Simulation summary

According to TM, the ScZr2N3(10-10) surface [P-3m1] (11.1 Å film) has a workfunction of 4.01 eV.